amorphous Si3N4 with 4.3 NH2 and 4.3 NH per nm², MoO2Cl2 adsorbed on a full inhibitor layer of pivalic acid (bound by tBuCOOH + NH2* → C5H9O2* + NH3; 3.4 per nm²), less one molecule per cell,, 1.16 nm² cell; r2SCAN+rVV10 (remark: one patch of a glass that a learned potential made; the slab has a lower form); shortest distance from the molecule's O to the surface's H: 2.00 Å; shortest distance from the molecule's Mo to the surface's N: 2.34 Å; height of the precursor's Mo above the undisturbed layer's top heavy atom: -2.3 Å; net Bader charge of the adsorbed molecule: -0.19 e